r²SCAN+rVV10 gives Ag2CuAsSe4 in I-4 an avg. Bader charge (Ag) of 0.34 e, an avg. Bader charge (Cu) of 0.44 e, an avg. Bader charge (As) of 0.62 e and an avg. Bader charge (Se) of -0.43 e.
r²SCAN+U gives the potassium manganese niobium chloride K2MnNb6Cl18 in R-3 an avg. Bader charge (K) of 0.90 e, an avg. Bader charge (Mn) of 1.49 e, an avg. Bader charge (Nb) of 1.39 e and an avg. Bader charge (Cl) of -0.65 e.
r²SCAN+rVV10 gives the cesium copper bromide Cs2CuBr7 in I4/mmm an avg. Bader charge (Cs) of 0.87 e, an avg. Bader charge (Cu) of 0.77 e and an avg. Bader charge (Br) of -0.36 e.
r²SCAN gives γ-CaP2O6 in Cc an avg. Bader charge (Ca) of 1.69 e, an avg. Bader charge (P) of 3.88 e and an avg. Bader charge (O) of -1.57 e.
r²SCAN predicts that the strontium ruthenium silver phosphide SrRuAgP in P4/nmm has an avg. Bader charge (Sr) of 1.40 e, an avg. Bader charge (Ru) of -0.19 e, an avg. Bader charge (Ag) of -0.49 e and an avg. Bader charge (P) of -0.72 e.
r²SCAN+rVV10 predicts that C6H6N2O2 in P2_1/c has an avg. Bader charge (C) of 0.56 e, an avg. Bader charge (H) of 0.32 e, an avg. Bader charge (O) of -1.27 e and an avg. Bader charge (N) of -1.37 e.
r²SCAN+U+rVV10 gives the rubidium nickel gold bromide Rb2NiAuBr6 in I4/mmm an avg. Bader charge (Rb) of 0.87 e, an avg. Bader charge (Ni) of 0.94 e, an avg. Bader charge (Au) of 0.48 e and an avg. Bader charge (Br) of -0.53 e.
r²SCAN predicts that Ti6Al2O in Fm-3m has an avg. Bader charge (Ti) of 0.67 e, an avg. Bader charge (Al) of -1.23 e and an avg. Bader charge (O) of -1.55 e.
r²SCAN+rVV10 gives the lithium strontium bismuth hydride LiSr3Bi2H in Pnma an avg. Bader charge (Li) of 0.85 e, an avg. Bader charge (Sr) of 1.39 e, an avg. Bader charge (Bi) of -2.10 e and an avg. Bader charge (H) of -0.82 e.
r²SCAN+rVV10 predicts that Bi3SnS6 in P21/m has an avg. Bader charge (Bi) of 1.35 e, an avg. Bader charge (Sn) of 1.29 e and an avg. Bader charge (S) of -0.89 e.
r²SCAN gives the strontium zinc palladium fluoride SrZnPdF6 in P312 an avg. Bader charge (Sr) of 1.75 e, an avg. Bader charge (Zn) of 1.51 e, an avg. Bader charge (Pd) of 1.30 e and an avg. Bader charge (F) of -0.76 e.
r²SCAN predicts that La2Co12Si7 in P-6 has an avg. Bader charge (La) of 1.45 e, an avg. Bader charge (Co) of -0.33 e and an avg. Bader charge (Si) of 0.16 e.
r²SCAN predicts that the scandium iridium chloride Sc4IrCl4 in C2/c has an avg. Bader charge (Sc) of 1.60 e, an avg. Bader charge (Ir) of -3.07 e and an avg. Bader charge (Cl) of -0.83 e.
r²SCAN predicts that Ti4AsN3 in P6_3/mmc has an avg. Bader charge (Ti) of 1.69 e, an avg. Bader charge (As) of -1.21 e and an avg. Bader charge (N) of -1.85 e.
r²SCAN+rVV10 gives C6H8N2O2 in P2_1/c an avg. Bader charge (C) of 0.30 e, an avg. Bader charge (H) of 0.10 e, an avg. Bader charge (O) of -0.61 e and an avg. Bader charge (N) of -0.67 e.
r²SCAN gives the calcium lanthanum indium carbide CaLa2InC in P4/mmm an avg. Bader charge (Ca) of 1.33 e, an avg. Bader charge (La) of 1.33 e, an avg. Bader charge (In) of -1.98 e and an avg. Bader charge (C) of -2.00 e.
r²SCAN predicts that the calcium platinum germanide CaPt3Ge2 in P6/mmm has an avg. Bader charge (Ca) of 1.50 e, an avg. Bader charge (Pt) of -0.80 e and an avg. Bader charge (Ge) of 0.45 e.
r²SCAN gives the thulium nickel germanide TmNiGe3 in Cmmm an avg. Bader charge (Tm) of 1.63 e, an avg. Bader charge (Ni) of -0.57 e and an avg. Bader charge (Ge) of -0.35 e.
r²SCAN gives Pd4Pt5Ag2 in C2/m an avg. Bader charge (Pd) of 0.03 e, an avg. Bader charge (Pt) of -0.11 e and an avg. Bader charge (Ag) of 0.22 e.
r²SCAN predicts that intermetallic Ba6Sr3Pt in Cmcm has an avg. Bader charge (Ba) of 0.50 e, an avg. Bader charge (Sr) of -0.26 e and an avg. Bader charge (Pt) of -2.16 e.
r²SCAN gives intermetallic CaMg9Zn2 in I4_1/amd an avg. Bader charge (Ca) of 1.34 e and an avg. Bader charge (Zn) of -4.05 e.
r²SCAN+rVV10 gives C2H8I6N4S2 in C2/c an avg. Bader charge (C) of 1.08 e, an avg. Bader charge (H) of 0.47 e, an avg. Bader charge (N) of -1.30 e, an avg. Bader charge (S) of 0.02 e and an avg. Bader charge (I) of -0.13 e.
r²SCAN predicts that the sodium bismuth indium sulfide Na3Bi2InS6 in C2/m has an avg. Bader charge (Na) of 0.86 e, an avg. Bader charge (Bi) of 1.39 e, an avg. Bader charge (In) of 1.45 e and an avg. Bader charge (S) of -1.14 e.
r²SCAN+rVV10 predicts that Bi2CuS3 in P-1 has an avg. Bader charge (Bi) of 1.12 e, an avg. Bader charge (Cu) of 0.46 e and an avg. Bader charge (S) of -0.90 e.
r²SCAN gives intermetallic La3Zn3Ga8 in C2/m an avg. Bader charge (La) of 1.38 e, an avg. Bader charge (Zn) of -0.25 e and an avg. Bader charge (Ga) of -0.43 e.
r²SCAN gives SrAu6Al3 in P1 an avg. Bader charge (Sr) of 1.47 e, an avg. Bader charge (Au) of -1.18 e and an avg. Bader charge (Al) of 1.87 e.
r²SCAN predicts that intermetallic Y6PdAg5 in Cmmm has an avg. Bader charge (Y) of 1.60 e, an avg. Bader charge (Pd) of -1.93 e and an avg. Bader charge (Ag) of -1.53 e.
r²SCAN gives intermetallic Zr2FePd9 in P4/mmm an avg. Bader charge (Zr) of 1.81 e, an avg. Bader charge (Fe) of 0.83 e and an avg. Bader charge (Pd) of -0.49 e.
r²SCAN+rVV10 gives Ba2Zr6BBr17 in I4/m an avg. Bader charge (Ba) of 1.61 e, an avg. Bader charge (Zr) of 1.79 e, an avg. Bader charge (B) of -2.37 e and an avg. Bader charge (Br) of -0.68 e.
r²SCAN gives the calcium copper germanide CaCu4Ge in F-43m an avg. Bader charge (Ca) of 1.32 e, an avg. Bader charge (Cu) of -0.20 e and an avg. Bader charge (Ge) of -0.51 e.
r²SCAN predicts that intermetallic Ba2Ag5Au3 in Ibam has an avg. Bader charge (Ba) of 1.38 e, an avg. Bader charge (Ag) of -0.14 e and an avg. Bader charge (Au) of -0.69 e.
r²SCAN+rVV10 gives Ca2AgAuBi2 in Pm an avg. Bader charge (Ca) of 1.41 e, an avg. Bader charge (Ag) of -0.60 e, an avg. Bader charge (Au) of -1.07 e and an avg. Bader charge (Bi) of -0.57 e.